First-principles data

Co (space group Fm3̄m), interstitial C paired with interstitial N, 108-site supercell, C–N distance 2.65 Å, 2 shared host neighbors, C coordinated by 6 Co and N by 6 Co
functional: r2SCAN
μ(C): 0.15 μB
μ(N): 0.03 μB